DFT results

compound	symmetry	case	theory	remark	result
Zn2AsI	I-42d, #122	(101) facet	r2SCAN+rVV10	-	surface energy 0.42 J/m2
rock-salt YTe	Fm-3m	-	DFT-r2SCAN	-	mean imaginary relative permittivity ε″ due to interband transitions in the 800–2500 nm range 2.1; spectrally averaged (700–1350 nm) volume-normalised absorption of a small nanosphere in water 15.6 μm² per μm³; spectrally averaged (400–700 nm) volume-normalised absorption of a small nanosphere in water 29.9 μm² per μm³
GeSi11C12	P-4m2, #115	(101) facet	DFT-r2SCAN	may be polar	surface energy 3.38 J/m2
HfTi2B6	P6/mmm, #191	spin-orbit: if heavy	the Boltzmann equation for a metal (r2SCAN, scaled by Ziman's formula, with PBEsol's spin-orbit correction)	-	ρph(77 K) from Ziman's resistivity formula 0.30 μΩ-cm